Calculations on the (10-11) surface of Cr6Ta7 (space group R-3m, No. 166) (d_slab = 8.4 Å) with HSEsol yield a density of states within about 0.2 eV of the Fermi level of 0.690 states/eV per atom.

With HISS, we obtain for a (110)-oriented slab of IO2PbSb (~11 Å thick, indexed on the ordered crystal's axes, outermost I replaced by Cl) a theoretical smallest direct gap of 3.720 eV.

With rVV10, we obtain for Mo2Se3Te (space group P-1) a density of states within about 0.4 eV of the Fermi level of 0.350 states/eV per atom.

Calculations on a neutral Rh-on-Mn antisite defect in AsMnRh (space group P63mc, No. 186) (supercell size: 36 atoms) with GGA-PBEsol yield a density of states within about 0.4 eV of the Fermi level of 0.541 states/eV per atom, a spin polarisation near the Fermi level of -11.08 %, a net spin moment of the cell of 37.54 μB and a largest spin moment on one atom of 3.469 μB.

With r²SCAN0, we obtain for a neutral Rh-on-Mg antisite in MgZrRhAl (space group F-43m) (32-atom cell) (remark: doubtful) a net spin moment of the cell of 0.250 μB and a largest spin moment on one atom of 0.122 μB.

Calculations on Mg3Rh4V (space group P4/mmm, No. 123) with r²SCAN yield a density of states within about 0.2 eV of the Fermi level of 0.566 states/eV per atom, a spin polarisation near the Fermi level of 32.33 % and a largest spin moment on one atom of 0.554 μB.

Calculations on Tl replacing In in InRh3 (space group I4/mmm, No. 139) (substitution level 1/8) with SOGGA (remark: doubtful: it includes the strain energy of another functional's geometry) yield a substitution energy of 1.14 eV.

With r²SCAN, we obtain for Cu4MgNi2Sc5 (space group Cm, No. 8) a volume of 16.3 Å³/atom.

Calculations on Sc substituting for Ca in CsCaP (space group P4/nmm) (1 in 8) with r²SCAN+rVV10 yield a substitution energy of 0.66 eV.

Calculations on the (11-20) surface of CHf2In (space group R3m, No. 160) (d_slab = 9.8 Å) with vdW-DF yield a work function of 3.02 eV.

With LDA, we obtain for Ag replacing Cu in Cu2Ir (space group P-3m1, No. 164) (substitution level 1/18) (remark: doubtful: it includes the strain energy of another functional's geometry) a substitution energy of 0.46 eV.

Calculations on AsBi2La8P3Te2 (space group C2/m, No. 12) with GGA-PBEsol yield an energy of formation of -1.48 eV/atom.

With PET-OMat-S (machine-learned potential), we obtain for CsYLuBr7 (space group Amm2) an energy of formation of -1.99 eV/atom.

Calculations on a neutral vacant Br site in a sheet of BrPoRh (supercell size: 36 atoms) with r²SCAN yield an ionization energy of 4.43 eV.

With r²SCAN, we obtain for the (110) surface of Ga2MnPd3 (space group P4/mmm, No. 123) (d_slab = 4.4 Å) a work function of 4.61 eV.

Calculations on a neutral Ga-on-C antisite defect in C2GaTi4 (space group Cmcm, No. 63) (supercell size: 42 atoms) with r²SCAN yield a mean outward shift of the defect site's first shell of neighbours of 0.225 Å and a largest shift of a host atom of 0.341 Å.

With GGA-PBEsol, we obtain for Pd substituting for Ta in theta-TaN (space group P-6m2) (5.56% Pd) a density of states within about 0.4 eV of the Fermi level of 0.147 states/eV per atom.

Calculations on Pt replacing Au (site 1 of 2) in AuCuSn2 (space group P-1, No. 2) (substitution level 1/6) with N12 (remark: doubtful: it includes the strain energy of another functional's geometry) yield a substitution energy of -0.91 eV.

Calculations on a neutral Ga-on-Mn antisite (11-fold site) in Mn3Ga4 (space group R-3m) (28-atom cell, Ga-rich) with HSE06 (remark: doubtful: it includes the strain energy of another functional's geometry) yield a defect formation energy of 0.73 eV.

Calculations on P substituting for Ge (site 1 of 6) in SnGe11 (space group P-4m2) (1 in 44) with GGA-PBEsol (remark: doubtful) yield a substitution energy of 0.33 eV.

With GGA-PBEsol, we obtain for the (11-20) surface of La2Rh (space group R-3m) (10.6 Å film) a surface energy of 1.01 J/m2.

Calculations on Ga2Pd2PtRh (space group Pmc21, No. 26) with SG4 (remark: doubtful: it includes the strain energy of another functional's geometry) yield an energy of formation of -0.60 eV/atom.

Calculations on the (010) surface of Al3TaTi2 (space group Cmmm, No. 65) (d_slab = 5.9 Å) with HSE06 yield a theoretical band gap of 0.00 eV.

With r²SCAN, we obtain for a neutral vacant Cu site (site 2 of 2) in Cu6GaIn (space group P-6m2, No. 187) (supercell size: 24 atoms) a density of states within about 0.4 eV of the Fermi level of 0.313 states/eV per atom.

With r²SCAN, we obtain for the (110) surface of CoGe4Mo (space group Pmc21, No. 26) (d_slab = 9.5 Å) a work function of 4.78 eV.

With HSE12s, we obtain for the (001) surface of BaRh4Sn6 (space group I-42m, No. 121) (d_slab = 9.6 Å) a theoretical band gap of 0.00 eV.

With GGA-PBEsol, we obtain for a neutral vacant Ga site (site 1 of 2) in AlBGa2P4 (space group P3m1, No. 156) (32-atom supercell, elemental reference states) (remark: doubtful) a defect formation energy of 3.43 eV.

Calculations on Hf3SSe9Zr2 (space group Cm, No. 8) with r²SCAN+D3(BJ) yield a volume of 25.1 Å³/atom.

Calculations on neutral H at an interstitial site in AlGa5Sb6 (space group Pmm2, No. 25) (24-atom supercell, elemental reference states) with r²SCAN+D4 (remark: doubtful: it includes the strain energy of another functional's geometry) yield a defect formation energy of 1.52 eV.

Calculations on a neutral N interstitial in Au5Ag (space group P4/mmm) (24-atom cell) with GGA-PBEsol yield a density of states within about 0.4 eV of the Fermi level of 0.334 states/eV per atom.

Calculations on the (001) surface of AuHfNTi (space group Cmcm, No. 63) (d_slab = 4.3 Å) with GGA-PBEsol yield a work function of 3.92 eV.

With HSE06+D3(BJ), we obtain for a 2D sheet of HfSe2Te2Ti (space group Cm, No. 8) (2L) a density of states within about 0.2 eV of the Fermi level of 0.120 states/eV per atom.